Computed values

Q: What does DFT-r2SCAN give for Y2ScZr3N6 in C2/m?
A: The 450 nm reflectance is 9 %, the 550 nm reflectance is 55 %, the 633 nm reflectance is 83 % and the 650 nm reflectance is 84 %.

Task: estimate the DFT-r2SCAN result for Sr2Ca6P in Fm-3m.
Answer: 450 nm reflectance 31 %, 550 nm reflectance 46 %, 633 nm reflectance 51 % and 650 nm reflectance 51 %

Task: estimate the DFT-r2SCAN result for intermetallic Y2Ni2Ga in C2/c.
Answer: 450 nm reflectance 53 %, 550 nm reflectance 54 %, 633 nm reflectance 57 % and 650 nm reflectance 58 %

Task: estimate the r2SCAN+rVV10 result for BaBiAs (barium bismuth arsenide) in P2_1/m.
Answer: 450 nm reflectance 38 %, 550 nm reflectance 53 %, 633 nm reflectance 57 % and 650 nm reflectance 58 %

Task: estimate the DFT-r2SCAN result for intermetallic Mg6Rh5Ir in Immm.
Answer: 450 nm reflectance 50 %, 550 nm reflectance 53 %, 633 nm reflectance 60 % and 650 nm reflectance 61 %

Task: estimate the DFT-r2SCAN result for intermetallic TaMo2 in I4/mmm.
Answer: 450 nm reflectance 59 %, 550 nm reflectance 54 %, 633 nm reflectance 57 % and 650 nm reflectance 58 %

Task: estimate the DFT-r2SCAN result for intermetallic TaRh6Pt5 in Cmmm.
Answer: 450 nm reflectance 67 %, 550 nm reflectance 67 %, 633 nm reflectance 72 % and 650 nm reflectance 72 %

Q: What does DFT-r2SCAN give for SmRh2Si2 (samarium rhodium silicide) in I4/mmm?
A: The 450 nm reflectance is 37 %, the 550 nm reflectance is 53 %, the 633 nm reflectance is 55 % and the 650 nm reflectance is 56 %.